TiAlCu3 in R-3m, R-3m order with 37% unlike pairs by EAM (force field) (remark: doubtful: a label or description may not fit the structure that was computed) => energy difference ΔE with respect to the R3m arrangement having 57% dissimilar-atom pairs 12.56 meV per atom